{"formula": "Pt (110) on a SiGe (110) substrate", "xc": "r²SCAN+rVV10", "remark": "this method failed a lab check: work of separation", "separation work [J/m^2]": 5.07}
{"formula": "Mn3Ga (112)/CaMg2Sb2 (0001)", "xc": "r²SCAN+rVV10 with HSE06 band edges", "remark": "this method failed a lab check: a barrier's change between two metals on one substrate", "Schottky barrier height for electrons [eV]": 0.66, "Schottky barrier height for holes [eV]": 0.51}
{"formula": "Im-3m Nb(110) on Cm B4C(010)", "xc": "r²SCAN+rVV10", "remark": "this method failed a lab check: work of separation", "separation work [J/m^2]": 4.88}
{"formula": "CoAl (110)–TiB (210) interface", "xc": "r²SCAN+rVV10", "ideal work of separation (W_sep) [J/m^2]": 4.50, "metal–substrate work of adhesion Wa (not exceeding 2σ_metal) [J/m^2]": 4.50, "equilibrium contact angle [degrees]": 47, "equilibrium interfacial distance d0 [angstrom]": 1.59}